HSE06 hybrid DFT gives a neutral Si vacancy (V_Si) (site 4 of 5) in SnSi5C2Ge4 [No. 1] (supercell size: 24 atoms) an electronic density of states near the Fermi level (within about 0.4 eV) of 0.094 states/eV per atom.
GGA-PBEsol gives a (100) slab of Pd3S [No. 63] (11.0 Å slab) a surface energy σ of 1.54 J/m2.
rVV10 gives Pd5SnTe2 [I4/mmm] a volume of 20.8 A^3/atom.
GGA-PBEsol predicts that a (010) thin film of Au2Zn2Al (thickness t ≈ 14 Å (ordered-cell indices), Ni substitution at the outermost Au sites) (remark: doubtful: the cells may differ in a second way, such as a distortion that only some of them made, so their differences needn't come from the stated change) has a vacuum work function of 4.58 eV.